crystal; symmetry; case; functional; density of states within about 0.4 eV of the Fermi level [states/eV per atom]; spin polarisation near the Fermi level [%]; largest spin moment on one atom [μB]
Sr₂RhCoSi₂; P4̄m2; neutral antisite Co on the Si sublattice (Co_Si), 24-site supercell; r²SCAN; 0.584; -11.17; 2.071